Simulation summary

Crystal; Symmetry; Case; Method; Remark; Result
a-In-Zn-O (cation ratio In:Zn = 1:3); -; "Zn atom (neighbours O at 1.87, 1.95 and 2.02 Å; H at 1.64 Å; nearest metal Zn at 2.75 Å; 1.64 Å from the defect) at an O vacancy holding one H (charge +1; as H on metal; the missing O was bonded to 4 Zn; nearest metals Zn at 1.7 Å, Zn at 2.0 Å, Zn at 2.4 Å, Zn at 2.6 Å and Zn at 3.4 Å)"; r2SCAN ΔSCF; "not checked against measurements; a learned potential made the glass; includes a lasting rearrangement of the glass; without the cell's charged background, about 0.2 eV higher per unit of positive charge"; Zn 2p chemical shift in binding energy, referenced to the average of all Zn sites in the defect-free film 0.09 eV
monoclinic HfO₂; P2₁/c; H–Ti defect pair (Hᵢ–Ti_Hf), charge 0, spin 1/2, about C1 symmetry, nucleus: Ti with 7 O at 2.08 to 2.20 Å and 1 H at 2.20 Å, part of the defect and with the most spin; HSE06; "transition-metal guests' couplings missed their lab check; much of the isotropic part may be the PAW potential's error; the orbital term is left out, and may be large"; ⁴⁷Ti Fermi contact term a_iso 44.8 MHz
Si; -; Ga interstitial, most stable configuration of each charge state; r2SCAN; -; "defect relaxation volume in charge state +1 at E_F = E_VBM 14.1 Å^3; Ω_rel for q = +1 with E_F at the conduction-band minimum 11.3 Å^3; ∂E^f/∂ε_biax, (001) plane, tensile ε > 0, q = +1, E_F = VBM -108 meV/%; dE_f/dε (uniaxial stress ∥ [110], tensile ε > 0, q = +1, E_F = E_VBM) -51 meV/%"
hydroxylated α-cristobalite SiO₂(101) (single silanols, 4.9 OH/nm²); -; "Cl atom (in CH3Cl3Mo; bonded to Mo; one of 3 alike) of the adsorbed product of the step O-MoCl4* + AlMe3 → O-MoMeCl3* + AlMe2Cl (earlier: MoCl5 binds at O-H and loses Cl as HCl), at a coverage of 0.61/nm²"; r2SCAN ΔSCF on r2SCAN+rVV10 geometries; "its lab check passed, but had no case like this; the product may have lower forms"; E_B(Cl 2p3/2) (adsorbate-free surface E_vac = 0, calibrated to one experimental line) 204.76 eV
pristine TiN(100); -; reaction Si(nPr)(OMe)3 → Si(nPr)(OMe)2* + OMe* (Si(nPr)(OMe)3 = trimethoxy(propyl)silane), supercell area of 1.16 nm²; r2SCAN+rVV10; crowded by its periodic images; "transition-state Bader charge of the reacting Ti atom 1.90 e; transition-state Bader charge of the reacting Si atom 3.15 e; transition-state Bader charge of the reacting O atom -1.21 e"
surface reaction OH(ads) → H(ads) + O(ads) on Mo(111); -; -; harmonic transition-state theory on r2SCAN+rVV10//rev-vdW-DF2; the same calculation in rev-vdW-DF2 missed its lab check on barriers; "200 °C forward rate constant, log10(k/s⁻¹) 4.5; 300 °C forward rate constant, log10(k/s⁻¹) 6.0; 400 °C forward rate constant, log10(k/s⁻¹) 7.1; common logarithm of the rate constant of the back reaction in s⁻¹ per site, at 300 °C and unit coverages -0.3"
amorphous In-Ga-Zn-O (In:Ga:Zn = 1:3:2); -; "Zn atom (neighbours O at 2.01, 2.02, 2.09 and 2.10 Å; H at 1.94 Å; nearest metal Ga at 2.89 Å; 1.94 Å from the defect) at interstitial H (charge 0; as H on metal; nearest metals Zn at 1.9 Å, In at 2.2 Å, Ga at 2.2 Å, Ga at 3.1 Å and Ga at 3.3 Å)"; LAK on r2SCAN geometries; "a learned potential made the glass; the structure isn't a minimum in HSE06; the isotropic part lacks core polarization; this form is never the stable one in HSE06"; "⁶⁷Zn Fermi contact coupling constant -17.3 MHz; principal value of A(⁶⁷Zn) with the smallest magnitude -9.4 MHz; zinc-67 principal hyperfine parameter A of intermediate magnitude -19.9 MHz; ⁶⁷Zn hyperfine tensor eigenvalue of greatest magnitude -22.5 MHz"
c-BN; -; Na interstitial, q = +1; r2SCAN; -; "Na-B bond length (4 nearest B atoms) 1.79 Å; k_stretch(Na–B) for the 4 nearest B atoms 17.5 eV/Å²; Na-N bond length (6 nearest N atoms) 1.91 Å; k_stretch(Na–N) for the 6 nearest N atoms 14.8 eV/Å²"
gas-phase dissociative electron attachment e⁻ + SnMeEt → SnEt + CH3⁻; -; -; r2SCAN-D4//ωB97X-D3(BJ); not checked against measurements; thermodynamic energy threshold E_thr at 0 K 2.30 eV
AlN(0001), with NH2 on three in four of the top Al atoms and NH3 on the rest, after adsorbing 4.0 HF per nm²; -; 1.00 nm² cell; HSE06//r2SCAN+rVV10; the polar slab has an unscreened field; ΔV_vac relative to the unmodified surface, referenced to the bulk-like potential in the slab interior 0.65 eV
underdense amorphous InGaZnO₄ of density 4.75 g/cm³; -; "In atom (bonded to 5 O; 2.63 Å from the defect) at interstitial H (charge -1; as H on metal; nearest metals Ga at 1.6 Å, In at 2.6 Å, Zn at 2.7 Å, In at 3.4 Å and Ga at 3.6 Å)"; HSE06 on r2SCAN geometries; "such values missed their lab check, which had only other elements; a learned potential made the glass; usually not the lowest form at this charge"; C_Q (e²qQ/h) of ¹¹⁵In -223 MHz
α-Al₂O₃; -; H–Ge defect pair (Hᵢ–Ge_Al), charge -1, C3 symmetry, local vibrational mode: the highest of 2, mainly a stretch of Ge-H; r2SCAN; -; "kinetic energy distribution (KED) fraction for the H atom in the defect 0.99; angle between the c axis and the displacement of the defect H atom 0 deg"
MgF2(110); -; reaction Mg* + 2 F* + 2 HCOOH(g) → Mg vacancy + Mg(HCOO)2(g) + 2 HF(g) at a top Mg atom (originally bonded to 5 F), 1.58 nm² cell; ωB97M-V//r2SCAN+rVV10; r2SCAN+rVV10 missed its lab check on which materials etch; total reaction energy per atom removed 5.11 eV
wurtzite AlN with Ga on 8.33% of the cation sites and Y on 8.33% of the cation sites; -; stress-free, one quasi-random Al40Ga4Y4N48 cell, single domain; LDA; the same calculation in r2SCAN+rVV10 missed its lab check; "piezoelectric strain constant d33 7.6 pm/V; piezoelectric strain constant d31 -3.2 pm/V; piezoelectric strain constant d15 -4.3 pm/V; d33,f of a substrate-clamped film along the c axis 5.25 pm/V"
Σ3 (112)[1-10] symmetric tilt grain boundary in diamond-cubic Ge; -; -; r2SCAN; -; largest cavity radius, center to nearest nucleus 3.22 Å
[Cu(NO₃)(H₂O)₃] = [Cu(NO₃)(OH)(H₂O)]⁻ + H₂O + H⁺ in water; -; ligand, in any protonation state: nitrate; PBE0-D3(BJ)/SMD//B3LYP-D4 with 12 explicit outer waters; "the same calculation in ωB97M-V/SMD missed its lab check; the method's mean absolute error on like measurements is 2.2 log units"; pK_a at 25 °C 6.8
Ni₁₂Lu₂P₇; P6̄; r2SCAN-relaxed structure; LAK + Boltzmann transport with a constant mean free path; "the same calculation in r2SCAN missed its lab check; so anisotropic that a polycrystal's value can lie far from the mean"; "Hall carrier density at 295 K from the absolute value of the average Hall coefficient 1.44 ×10²² cm⁻³; Hall mobility μ_H at 295 K per nanometer of mean free path 1.54 cm²/Vs"
H atom transfer from adsorbed CHNH to the Al-terminated Al₃Ti(110) surface, leaving CNH*; -; -; optB88-vdW//rev-vdW-DF2; not checked against measurements; reaction energy E_rxn, non-interacting separate adsorbates 0.58 eV
V_O in amorphous In-Zn-O (In:Zn = 5:1 at. ratio); -; simulation cell of 174 atoms, sample ID 4; HSE06 + transition-state theory with r2SCAN prefactors; "a learned potential made the glass; not checked against measurements; corrected for the glass's own relaxation"; "E_a of defect diffusion in charge state +2, 100–400 °C 1.17 eV; log10 of the frequency factor D_0 for diffusion in cm²/s, charge +2, 100–400 °C -2.3"
β-Si₃N₄(0001) slab capped with 6.0 NH₂/nm² and 6.0 NH/nm²; -; "etch step (*N)2(*NH)SiF + HF(g) → (*N)2SiF2···*NH2 (HF adding across the Si-N back bond (to *NH); biaxially strained by -2%), in-plane cell area of 1.44 nm²"; r2SCAN+rVV10; -; "highest occupied level of the slab relative to the vacuum level before reaction -4.36 eV; pre-reaction lowest unoccupied energy level of the slab with respect to vacuum -0.57 eV; change in surface-normal dipole per cell at the TS vs. the pre-reaction surface (outward positive) -0.28 e Å"
[Si(C₂H₃NO₂)(OH)₃]⁻(aq); -; "trigonal bipyramidal, singlet, ligand bound by 1 O on N and 1 carbonyl O; ligand, in any protonation state: acetohydroxamate"; B3LYP-D4/C-PCM with 12 explicit outer waters; -; "mean bond length from Si to the ligand's O on N 1.720 Å; mean bond length from Si to the ligand's carbonyl O 1.841 Å; mean Si–O(hydroxo) distance 1.694 Å; no. of H-bonds donated to outer H₂O 2; number of hydrogen bonds donated to the solute by outer-shell water molecules 7"
amorphous In-Ga-Zn-O (In:Ga:Zn = 3:1:1); -; "O atom (bonded to 1 In and 3 Zn; 2.74 Å from the defect) at an O vacancy (charge 0; the missing O was bonded to 1 In and 3 Zn; nearest metals In at 1.2 Å, Zn at 2.0 Å, Zn at 2.4 Å, Zn at 2.8 Å and Zn at 3.3 Å)"; r2SCAN; "not checked against measurements; a learned potential made the glass; with the core hole its sign may differ"; "initial-state O 1s core-level binding energy shift relative to the O average in the defect-free film 0.04 eV; initial-state ΔBE(O 1s) vs. the same atom without the defect 0.22 eV"
splitting of SiFN(CH₃)₂* into N(CH₃)₂* and SiF* on the NbSi₂(101̄2) surface with silicon as the outermost layer; -; -; rev-vdW-DF2; the barrier may be too low, as DFT didn't follow the whole path; "d_TS(N-Si), breaking bond 2.57 Å; modulus of the imaginary harmonic frequency of the transition structure on a rigid slab 85 cm⁻¹; net Bader charge on the adsorbate in the activated complex -0.81 e; ZPE difference between transition state and initial state -0.04 eV"
5-layer stack of MoS2 in AbA BcB AbA BcB CbC stacking; -; stacking listed bottom to top, anions in uppercase; r2SCAN+rVV10; not checked against measurements; "binding energy per interface between layers 22.19 meV/Å^2; electrostatic potential difference (vacuum above minus vacuum below) -55.6 mV; perpendicular 2D polarization P_⊥ (positive from bottom to top) -0.492 pC/m"
gas-phase reaction SeH(SH) → SeH + SH; -; -; PBE0-D3(BJ); -; "interatomic distance from selenium to the sulfur atom of the leaving ligand in the reactant 2.190 Å; total bond order to the leaving ligand (Wiberg-Mayer analysis) 1.03; compliance-based force constant of the bond that breaks 236 N/m; sum of Bader atomic charges over the leaving ligand in the reactant -0.12 e; electronic dissociation energy to frozen fragments 260 kJ/mol"
CoAs2; Pnnm; r2SCAN structure, axes c < a < b; LAK; -; average Fermi velocity 5.00 ×10⁵ m/s
otherwise hydrogen-covered GaN (0001) face with a single Si atom incorporated at the closest equivalent outermost-layer site not directly bonded to the reaction center; -; "reaction NH3(g) + CH3* → NH2* + CH4(g) (exchange with a surface group; the molecule's H atom bonds to the surface group's C atom, and the rest of the molecule stays on the surface) at a surface Ga atom, H adatoms at 0.75 per surface atom, one of them on an adjacent Ga, 1.05 nm² cell"; transition-state theory on r2SCAN+rVV10; not checked against measurements; "lg(r/s⁻¹) per free surface site, gas → TS, 1 Torr, 700 °C 4.5; lg(r/s⁻¹) per free surface site, gas → TS, 1 Torr, 900 °C 4.1; lg(r/s⁻¹) per free surface site, gas → TS, 1 Torr, 1100 °C 3.8; log k (base 10, s⁻¹) referenced to the adsorbed state, T = 700 °C 5.8; log k (base 10, s⁻¹) referenced to the adsorbed state, T = 900 °C 7.0; log k (base 10, s⁻¹) referenced to the adsorbed state, T = 1100 °C 7.8"
a-Ga-Zn-O (cation ratio Ga:Zn = 1:1); -; "O atom (neighbours Ga at 1.90 Å (which has 4 O), Ga at 1.93 Å (4 O), Zn at 1.99 Å (3 O), Zn at 2.20 Å (4 O); 2.45 Å from the defect) at an O vacancy holding two H (charge +1; as two H on metals; the missing O was bonded to 2 Ga and 1 Zn; nearest metals Ga at 2.0 Å, Zn at 2.0 Å, Ga at 2.4 Å, Zn at 3.1 Å and Ga at 3.2 Å)"; r2SCAN; "a learned potential made the glass; the structure isn't a minimum in HSE06; this form is never the stable one in HSE06"; "oxygen-17 isotropic hyperfine coupling (HFC) -48.2 MHz; ¹⁷O hyperfine principal value (smallest in magnitude) -39.0 MHz; ¹⁷O hyperfine principal value (intermediate in magnitude) -39.2 MHz; principal value of A(¹⁷O) with the largest magnitude -66.3 MHz"
the reaction CH3C(CH2)C(CH3)CH2O* → dmbd* + O* on Ru(10-15); -; dmbd: 2,3-dimethylbutadiene; r2SCAN+rVV10//rev-vdW-DF2; not checked against measurements; reaction energy E_rxn, non-interacting separate adsorbates -1.40 eV
Si-terminated IrSi(011) surface with adsorbed Cl atoms (lattice axes b < a < c); -; A = 1.57 nm²; RPBE//rev-vdW-DF2; not checked against measurements; "adsorbate formation energy averaged over the layer, 0.6 nm⁻², with the chemical potential set by Cl₂(g) -2.00 eV; adsorbate formation energy averaged over the layer, 2.5 nm⁻², with the chemical potential set by Cl₂(g) -2.00 eV; adsorbate formation energy averaged over the layer, 5.1 nm⁻², with the chemical potential set by Cl₂(g) -1.92 eV; adsorbate formation energy averaged over the layer, 6.4 nm⁻², with the chemical potential set by Cl₂(g) -1.69 eV; adsorbate formation energy averaged over the layer, 7.6 nm⁻², with the chemical potential set by Cl₂(g) -1.54 eV; adsorbate formation energy averaged over the layer, 8.9 nm⁻², with the chemical potential set by Cl₂(g) -1.38 eV"
hafnium adatom on copper (100); -; -; r2SCAN+rVV10; this method missed its lab check on barriers; "activation energy for adatom hopping along the easiest direction 0.562 eV; E_exch, barrier for swapping with a top-layer atom 0.727 eV"
rutile TiO2 with 2 La for Ti and 1 Mo for Ti in 8 formula units; -; lowest arrangement found, stress-free, space group P1, the ideal rutile cell's axes a ≤ b; PBEsol; "not checked against measurements; the rutile cell is partly reconstructed"; "unit-cell dimension a 5.026 Å; unit-cell dimension b 5.088 Å; c-axis length 3.224 Å; volume per formula unit 39.67 Å^3; maximum deviation of the cell angles from 90° 12.2 deg"